DFT results

Task: estimate the PET-OMat-S (machine-learned potential) result for Nb2PtCu (C2/m).
Answer: Γ-point frequency of the computational cell's topmost phonon branch 247.6 cm^-1

Task: estimate the LDA result for Li2PbGeS4 (I-42m) (-2.4% uniaxial strain along [001]).
Answer: average volume per atom 19.6 A^3/atom

Task: estimate the r²SCAN+D3(BJ)-ATM result for MgGa2HfO6 (R3) (under uniaxial strain of -2.4% in the [11-20] direction).
Answer: computed smallest direct gap 4.415 eV

Task: estimate the r2SCAN result for IrPt2 (Immm).
Answer: D(E) averaged from about 0.2 eV below to about 0.2 eV above EF 1.570 states/eV per atom and mean Fermi velocity ⟨vF⟩ 3.831 10⁵ m/s

Q: What does vdW-DF-cx give for BaCa4O5 (C2/m)?
A: The hole effective mass (harmonic mean over directions) is 0.994 m0.

Q: What does LDA give for rocksalt strontium selenide?
A: The polycrystalline longitudinal elastic wave velocity vl is 4.381 km s⁻¹, the polycrystalline transverse sound velocity is 2.561 km s⁻¹ and the Debye temperature derived from elastic moduli is 275.7 K.

Task: estimate the r2SCAN result for NiSn2 (Pnnm).
Answer: formation enthalpy -0.07 eV/atom

Task: estimate the SG4 result for Zn2GeSiN4 (Pm).
Answer: conduction-band effective mass 0.20 m0

Task: estimate the PBEsol+D3 result for BSiPN4 (R3).
Answer: lowest Γ-point phonon frequency excluding acoustic modes (imaginary reported as negative) 161.6 cm^-1

Q: What does r2SCAN give for GaAl3N3P (Amm2) (under uniaxial strain of -1% in the [010] direction)?
A: The longest P bond length in the first coordination shell is 2.215 Å and the average transverse strain is 0.275 %.

Task: estimate the LDA result for BaCuGe3 (I4mm).
Answer: D(E) averaged from about 0.4 eV below to about 0.4 eV above EF 0.267 states/eV per atom

Task: estimate the r²SCANh result for NaGaGeSeS3 (P1).
Answer: computed smallest direct gap 3.646 eV

Task: estimate the HSE06 result for Y2C3N6 (C2/m) (remark: without LO-TO splitting).
Answer: maximum zone-center phonon frequency (no LO-TO splitting) 2127 cm^-1

Task: estimate the r²SCAN+SOC result for TiWPtAl3 (Amm2) (-2% uniaxial strain along [010]).
Answer: D(E) averaged from about 0.2 eV below to about 0.2 eV above EF 0.289 states/eV per atom, energy relative to the unstrained structure 2.495 meV per atom and uniaxial stress (+ tensile, − compressive) -2.772 GPa

Task: estimate the PBEsol result for Mn4HgSeTe4 (I-4) (remark: not the ground state).
Answer: average volume per atom 29.7 A^3/atom

Task: estimate the optB88-vdW result for HfIn2Tl (I-4m2).
Answer: formation enthalpy 0.08 eV/atom

Q: What does rVV10 give for Ti2PtS4Se2 (C2/m)?
A: The average volume per atom is 20.8 A^3/atom.

Q: What does PBEsol give for InGa5P6 (P3m1) (remark: doubtful)?
A: The average high-frequency dielectric constant is 10.54, the average κL at 300 K is 44.40 W/(m K), the lattice contribution to the thermal conductivity normal to the c axis at 300 K is 52.44 W/(m K), the κL along the c axis at 300 K is 28.32 W/(m K), the isotopically pure lattice thermal conductivity κ_pure at 300 K, averaged over x, y and z is 47.20 W/(m K) and the static refractive index n(0) averaged over directions is 3.246.

Q: What does r²SCAN+D4 give for MgH2CdO2Cl2 (P3m1)?
A: The average volume per atom is 13.8 A^3/atom.

Q: What does BEEF-vdW give for Na3La3S3Te2Se (Cm)?
A: The hole effective mass (harmonic mean over directions) is 0.946 m0.

Task: estimate the rSCAN result for In2GaAs2Bi (Cm).
Answer: D(E) averaged from about 0.2 eV below to about 0.2 eV above EF 0.026 states/eV per atom

Task: estimate the HSE06 result for Cs2RbIrCl6 (Fm-3m).
Answer: formation enthalpy -1.56 eV/atom

Q: What does PBEsol give for SnZnS2 (C2)?
A: The average volume per atom is 22.1 A^3/atom.

Q: What does PBEsol give for SrPdGa3 (I4mm)?
A: The lowest Γ-point phonon frequency excluding acoustic modes (imaginary reported as negative) is 75.54 cm^-1, the ρph(300 K) in the ab plane is 15.38 μΩ cm, the ρph(300 K) along c is 19.98 μΩ cm, the electron-phonon interaction constant lambda is 0.482 and the electronic mean free path at T = 300 K is 7.676 nm.